Computed values

We ran DFT (PBEsol) on the Cl atom at the Cu/Ta2N coincidence interface with Cu(111) parallel to Ta-terminated trigonal Ta2N(0001) (one solute per 0.72 nm² of interface, lattice-matched at 13:9 surface cells with a 13.9° twist, mismatch strain of -1.2% and -1.2% taken up by Ta2N) (remark: not checked against measurements; an idealized interface, with no sites tried inside the Ta2N) and found that its minimum segregation energy over all sites, relative to a substitutional site in bulk Cu (negative if bound) is -0.38 eV.